Calculated properties

Formula, Symmetry, Theory, Remark, Formation energy referenced to the R3m phases of KNbO3 and NaNbO3 [meV/atom]
KNaNb2O6, R3m, HISS, doubtful: it includes the strain energy of another functional's geometry, 3.103